Simulation summary

crystal  case  theory  remark  activation enthalpy at 298 K relative to the separated reactants on the singlet surface [kJ mol⁻¹]
the gas-phase protolysis Ru(EtCp)2 + N2H4 → Ru(NH2NH)(EtCp) + EtCpH  EtCpH: 1-ethylcyclopentadiene  ωB97M-V//ωB97X-D3(BJ)  this method missed its lab check on activation energies; the saddle lies below the separated products; part of the path wasn't followed, so the barrier may be higher  199.9